First-principles data

## Cs2GeCl5I (I4mm), -0.75% (110) biaxial strain
DFT (PBEsol) results
remark: without LO-TO splitting
maximum zone-center phonon frequency (no LO-TO splitting): 298 cm^-1

## NaIrTe2 (P-3m1)
SevenNet-0 (machine-learned potential) results
remark: without LO-TO splitting
maximum zone-center phonon frequency (no LO-TO splitting): 141 cm^-1

## SrCaIr4Ge4 (Cmmm), +1% biaxial strain in the (001) plane
PET-OMat-S (machine-learned potential) results
remark: without LO-TO splitting
maximum zone-center phonon frequency (no LO-TO splitting): 248 cm^-1

## Sc3Ni2Cd (P4/mmm)
SevenNet-l3i5 (machine-learned potential) results
remark: without LO-TO splitting
maximum zone-center phonon frequency (no LO-TO splitting): 249 cm^-1

## cubic ZrO2
r2SCAN+D3(BJ) results
remark: without LO-TO splitting
maximum zone-center phonon frequency (no LO-TO splitting): 580 cm^-1
observed: ZrO2 (monoclinic, P21/c): highest zone-centre phonon 757 cm⁻¹ (highest Raman-active mode, Raman spectroscopy)

## Ir2Pt (Immm)
PET-OMAD-S (machine-learned potential) results
remark: without LO-TO splitting
maximum zone-center phonon frequency (no LO-TO splitting): 165 cm^-1

## Rb3In2I5 (C2/m)
PET-MAD-S 1.6 (machine-learned potential) results
remark: without LO-TO splitting
maximum zone-center phonon frequency (no LO-TO splitting): 87 cm^-1

## CuPbBi (F-43m)
PET-OMat-S (machine-learned potential) results
remark: without LO-TO splitting
maximum zone-center phonon frequency (no LO-TO splitting): 99 cm^-1

## Zr6AgIn (Pm-3)
DFT (PBEsol) results
remark: without LO-TO splitting
maximum zone-center phonon frequency (no LO-TO splitting): 243 cm^-1

## MgAgCl3 (R-3), +3% (0001) biaxial strain
r2SCAN meta-GGA results
remark: without LO-TO splitting
maximum zone-center phonon frequency (no LO-TO splitting): 280 cm^-1

## MgPtPd2 (P4/mmm)
HSE06 hybrid DFT results
remark: without LO-TO splitting
maximum zone-center phonon frequency (no LO-TO splitting): 255 cm^-1

## ZrNbSn (I4/mmm)
MACE-MPA-0 (machine-learned potential) results
remark: without LO-TO splitting
maximum zone-center phonon frequency (no LO-TO splitting): 211 cm^-1

## KYRuH6 (F-43m)
DFT (PBEsol) results
remark: without LO-TO splitting
maximum zone-center phonon frequency (no LO-TO splitting): 1794 cm^-1

## Ba2AgAuSb2 (P-6m2)
DFT (PBEsol) results
remark: without LO-TO splitting
maximum zone-center phonon frequency (no LO-TO splitting): 155 cm^-1

## Sr2CuO2F2 (I4/mmm)
WC results
remark: without LO-TO splitting
maximum zone-center phonon frequency (no LO-TO splitting): 488 cm^-1

## RbCdIrBr4Cl2 (C2), +1.2% biaxial strain in the (100) plane
DFT (PBEsol) results
remark: without LO-TO splitting
maximum zone-center phonon frequency (no LO-TO splitting): 319 cm^-1

## AuCoSe2 (P63/mmc), on the lattice of AuCoS2
HSE06 hybrid DFT results
remark: without LO-TO splitting
maximum zone-center phonon frequency (no LO-TO splitting): 414 cm^-1

## La2CoNiO6 (R-3), +3.6% [11-20]/[1-100] shear strain
r2SCAN meta-GGA results
remark: without LO-TO splitting
maximum zone-center phonon frequency (no LO-TO splitting): 589 cm^-1

## NiVP2 (P63/mmc)
DFT (PBEsol) results
remark: without LO-TO splitting
maximum zone-center phonon frequency (no LO-TO splitting): 395 cm^-1

## SrCd2PtPb (I4mm)
r2SCAN meta-GGA results
remark: without LO-TO splitting
maximum zone-center phonon frequency (no LO-TO splitting): 136 cm^-1

## VPt3 (Pm-3m), uniaxial strain ∥ [111]: -1%
MEAM (force field) results
remark: without LO-TO splitting
maximum zone-center phonon frequency (no LO-TO splitting): 274 cm^-1

## Pb5SnS4Se2 (P-3m1), biaxially strained by +2.4% in the (11-20) plane, cell otherwise fixed
SevenNet-l3i5 (machine-learned potential) results
remark: without LO-TO splitting
maximum zone-center phonon frequency (no LO-TO splitting): 224 cm^-1

## CsNaLi4AsP (Pmm2)
HSE06 hybrid DFT results
remark: without LO-TO splitting
maximum zone-center phonon frequency (no LO-TO splitting): 469 cm^-1

## GaAl2B2Sb5 (R3m)
PET-MAD-S 1.6 (machine-learned potential) results
remark: without LO-TO splitting
maximum zone-center phonon frequency (no LO-TO splitting): 585 cm^-1